Computed values

Formula & Symmetry & System & Functional & Remark & Result \\
\hline
GaPd7As2 & I4/mmm & - & PBEsol & - & bulk modulus 171 GPa \\
MoBaO3 & P63/mmc & Bi_Mo center, 1 in 8 & BEEF-vdW & doubtful: it includes the strain energy of another functional's geometry & substitution energy 2.6 eV \\
PdHfSi & P21/m & - & PBEsol & - & density of states within about 0.4 eV of the Fermi level 0.315 states/eV per atom \\
AlIn2Sc5N8 & P2/m & H_i⁰ center, 32-atom cell & HSE06 & - & calculated widest gap near the Fermi level 2.210 eV; calculated gap between filled and empty levels 0.000 eV \\
Nb2Ta3C5 & Immm & (0 1 0) surface plane, 8.9 Å film & r²SCAN+rVV10 & - & density of states within about 0.2 eV of the Fermi level 0.293 states/eV per atom \\
Ni2SiO4 & Fd-3m & C_O center, 12.5% C & r²SCAN & - & calculated widest gap near the Fermi level 0.300 eV; calculated gap between filled and empty levels 0.300 eV \\
CrCu2S4 & - & nanosheet & r²SCAN & - & lattice constant a 5.242 Å; height between the outermost atoms 2.549 Å \\
SbSe2 & - & Bi substituting for Se (3-fold site) in a sheet, 1 in 48 & mBEEF & - & net spin moment of the cell 1 μB; largest spin moment on one atom 0.212 μB \\